Computed values

Al-adjacent fourfold vacancy in the HfO₂ lattice at a Δμ(O) of −3 eV; r2SCAN (Freysoldt); first-electron trap depth: 1.44 eV; relaxation energy E_rel of the first electron: 1.26 eV; effective correlation energy U: 0.294 eV